Computed values

Task: estimate the r²SCAN result for an O atom (bonded to 2 In and 1 Zn; to 3 In and 1 Zn without the defect; 2.56 Å from the defect) at interstitial H (charge -1; as H on metal; nearest metals In at 1.8 Å, In at 2.5 Å, In at 2.9 Å, Zn at 3.3 Å and Zn at 3.5 Å) in amorphous In-Ga-Zn oxide (In:Ga:Zn = 4:1:1) (remark: not checked against measurements; a learned potential made the glass; usually not the lowest form at this charge; includes a lasting rearrangement of the glass; without the cell's charged background, about 0.2 eV higher per unit of positive charge; with the core hole its sign may differ).
Answer: initial-state O 1s binding energy relative to the average for oxygen in the defect-free film -0.28 eV and initial-state oxygen 1s core-electron binding energy minus that of the same atom without the defect -0.70 eV

Task: estimate the rev-vdW-DF2 result for a single palladium atom substituted into the iridium lattice 4.4 Å beneath the (111) face (remark: this method missed its lab check on pure metals).
Answer: substitution energy of Pd for Ir relative to bulk Pd and bulk Ir 0.39 eV